Calculated properties

Compound; Space group; System; Functional; Work of adhesion to Si(111) by PBEsol [J/m²]; Wetting ratio with Si(111) by PBEsol; Energy of the interface with Si(111) by PBEsol [J/m²]
hexagonal ThNiGe; P6₃/mmc, no. 194; partner: Si(111); PBEsol; 2.35; 0.87; 0.67